DFT results

Q: What does r²SCAN give for the (110) surface plane of MnFe2Co (F-43m, #216)?
A: The surface formation energy is 2.2 J/m^2.

Q: What does r²SCAN give for the (210) surface plane of Heusler Ru2TiAl (Fm-3m, #225)?
A: The surface formation energy is 2.7 J/m^2.

Task: estimate the r²SCAN result for the (001) surface plane of ThCr2Si2-type PrIr2Si2.
Answer: surface formation energy 1.5 J/m^2

Q: What does r²SCAN give for the (001) surface plane of Fe5SiB2 (I4/mcm, #140)?
A: The surface formation energy is 2.3 J/m^2.

Q: What does r²SCAN give for the (041) surface plane of CsSnBi (Cmc2_1, #36) (remark: may be polar)?
A: The surface formation energy is 0.3 J/m^2.

Task: estimate the r²SCAN result for the (010) surface plane of perovskite calcium manganese oxide (Pnma, #62) (remark: may be polar).
Answer: surface formation energy 1.4 J/m^2

Q: What does r2SCAN+rVV10 give for the (221) surface plane of simple cubic barium bismuth oxide?
A: The surface formation energy is 0.7 J/m^2.

Task: estimate the r2SCAN+rVV10 result for the (010) surface plane of KNaGa2Sb8 (Pmn2_1, #31).
Answer: surface formation energy 0.7 J/m^2

Q: What does r²SCAN give for the (111) surface plane of LiAg3 (Pm-3m, #221)?
A: The surface formation energy is 0.8 J/m^2.

Task: estimate the r²SCAN result for the (111) surface of LiAlSi5 (Cmc21).
Answer: surface formation energy 0.9 J/m^2

Task: estimate the r2SCAN+rVV10 result for the (0001) surface plane of Sc4Se3S2 (R-3m, #166).
Answer: surface formation energy 0.1 J/m^2

Task: estimate the r2SCAN+U result for the (102) surface plane of NaCuO2 (sodium cuprate(III)) (Amm2, #38) (remark: may be polar).
Answer: surface formation energy 0.5 J/m^2

Task: estimate the r²SCAN result for the (20-21) surface of Re3Ni (P63/mmc) (no spin).
Answer: surface formation energy 3.6 J/m^2

Q: What does r²SCAN give for the (20-1) surface of BeAl4Te7 (P21)?
A: The surface formation energy is 0.3 J/m^2.

Task: estimate the r2SCAN+rVV10 result for the (0001) surface of BiGeTe3 (R-3).
Answer: surface formation energy 0.1 J/m^2

Q: What does r²SCAN give for the (100) surface plane of MgBeSiO4 (Pnma, #62)?
A: The surface formation energy is 0.1 J/m^2.